Formula & System & Method & Remark & Fragmentation energy at 0 K [eV] \\
\hline
gas-phase dissociation IrCp(CO)(NCMe)⁺ → Ir(CO)(NCMe)⁺ + Cp & NCMe: acetonitrile & ωB97M-V//ωB97X-D3(BJ) & not checked against measurements & 4.20 \\